{"compound": "BaCaHf2O6", "space_group": "Imm2", "method": "r2SCAN", "density [g/cm³]": 7.617, "mean distance to the nearest neighbour [Å]": 2.165, "lattice constant a [Å]": 5.835, "lattice constant b [Å]": 8.135, "lattice constant c [Å]": 5.790, "mean distance from the Ba site to its 5 nearest neighbours [Å]": 2.730}
{"compound": "B4N2PAs", "space_group": "R3m", "method": "HSE06", "lattice constant a [Å]": 2.954, "lattice constant c [Å]": 28.96, "density [g/cm³]": 4.032, "mean distance to the nearest neighbour [Å]": 1.706, "shortest distance from As to its first shell of neighbours [Å]": 1.900, "longest distance from As to its first shell of neighbours [Å]": 2.057}
{"compound": "half-Heusler ZrNiGe", "space_group": "F-43m", "method": "PBEsol", "remark": "without LO-TO splitting", "highest zone-center phonon [cm⁻¹]": 254}
{"compound": "NaLuTe2", "space_group": "R-3m", "method": "PBEsol", "bulk modulus [GPa]": 33}
{"compound": "Tl2HgSiSe4", "space_group": "I-42m", "system": "at 2 GPa", "method": "PBEsol", "calculated smallest direct gap [eV]": 0.452}
{"compound": "Be3ZnSeTe3", "space_group": "Pm", "system": "+1% biaxial strain in the (100) plane", "method": "PET-OMAD-S (machine-learned potential)", "energy relative to the unstrained cell [meV/atom]": 1.709, "mean in-plane stress, positive in tension [GPa]": 1.243}
{"compound": "wurtzite-derived Mg2PN3", "system": "+1% biaxial strain in the (100) plane", "method": "r2SCAN", "static dielectric constant": 9.4}
{"compound": "LaRuNiP2", "space_group": "I-4m2", "method": "PBEsol", "elastic constant C33 [GPa]": 138.4, "elastic constant C44 [GPa]": 41.04, "Drude plasma energy (mean over directions) [eV]": 3.155, "Drude plasma energy (in the basal plane) [eV]": 3.367, "Drude plasma energy (along c) [eV]": 2.683, "resistivity times mean free path, ρλ (mean over directions) [10⁻¹⁶ Ω m²]": 15.23}